Simulation summary

GaAl2N3 (P3m1, no. 156), (0001) biaxial strain, ε = +2%
functional: r²SCAN
cell volume per atom: 11.1 Å3/atom

MgLaIrGe2 (I-4m2, no. 119)
functional: PET-MAD-S 1.6 (machine-learned potential)
c44: 57.98 GPa
Poisson's ratio (Voigt–Reuss–Hill average): 0.309
longitudinal acoustic velocity (polycrystalline average): 4.164 km/s
isotropic aggregate VS: 2.188 km/s
Debye characteristic temperature from elastic data: 270.1 K